Simulation summary

At the r2SCAN with spin-orbit coupling, self-consistent level, Ba₂ZnReO₆ (Fm-3m) (remark: hardly tested for such a crystal) shows a magnetic anisotropy energy density K calculated self-consistently with r²SCAN of -14.31 MJ/m³ and a magnetocrystalline anisotropy energy (MAE) per magnetic atom from self-consistent r²SCAN calculations of -11.873 meV.